Simulation summary

Within DFT (PBE), Cs2GeCS (P-6m2) (remark: doubtful) is found to have a DOS within ~0.2 eV of EF of 0.610 states/eV per atom.
A slab model of the (100) surface of MoW2Si6 (film thickness ca. 12 Å, Miller indices {112} in the underlying tetragonal lattice, Ge substitution at the outermost Si positions) was studied in DFT (PBE), where its DOS within ~0.2 eV of EF equals 0.362 states/eV per atom.
the hexagonal AuS(10-10) surface (P63mc, #186) (t_film = 6.6 Å) was studied in DFT (LDA), where its DOS within ~0.2 eV of EF equals 0.847 states/eV per atom.
the tetragonal Fe2B(1 0 1) surface (I4/mcm, #140) (t_film = 4.8 Å) was studied in DFT (PBEsol), where its DOS within ~0.2 eV of EF equals 0.820 states/eV per atom, its spin polarization ratio near the Fermi energy equals -45.93 % and its highest spin moment of any atom equals 2.265 μ_B.
tetragonal TiHf2C3 (I4/mmm, #139) was studied in DFT (r2SCAN), where its DOS within ~0.2 eV of EF equals 0.123 states/eV per atom.
Within PBE+SOC, the cubic Cd(0 0 1) surface (Fm-3m, #225) (t_film = 9.0 Å) (remark: doubtful) is found to have a DOS within ~0.2 eV of EF of 0.379 states/eV per atom.
Within DFT (r2SCAN), the tetragonal MnSr2O4(0 0 1) surface (I4/mmm, #139) (t_film = 6.3 Å) (remark: not the ground state; doubtful) is found to have a DOS within ~0.2 eV of EF of 0.041 states/eV per atom and a spin polarization ratio near the Fermi energy of 56.98 %.
A 2D sheet of orthorhombic MoSeTe (Pmn21, #31) (number of layers: 1) was studied in DFT (r2SCAN), where its DOS within ~0.2 eV of EF equals 0.175 states/eV per atom.
Within DFT (LDA), the monoclinic FeKSe2(0 0 1) surface (C2/c, #15) (t_film = 7.8 Å) (remark: not the ground state) is found to have a DOS within ~0.2 eV of EF of 0.822 states/eV per atom, a spin polarization ratio near the Fermi energy of -53.63 % and a highest spin moment of any atom of 2.162 μ_B.
Within DFT (PBEsol), the orthorhombic CoFeB(1 1 0) surface (Fmmm, #69) (t_film = 5.3 Å) is found to have a DOS within ~0.2 eV of EF of 0.898 states/eV per atom, a spin polarization ratio near the Fermi energy of -42.59 % and a highest spin moment of any atom of 2.542 μ_B.
Within DFT (PBE), the orthorhombic NbTiSi4(1 1 0) surface (F222, #22) (t_film = 4.1 Å) (remark: doubtful) is found to have a DOS within ~0.2 eV of EF of 0.751 states/eV per atom.
the monoclinic CrWSi4(1 0 0) surface (C2/m, #12) (t_film = 15.3 Å) was studied in DFT (LDA) (remark: doubtful), where its DOS within ~0.2 eV of EF equals 0.435 states/eV per atom.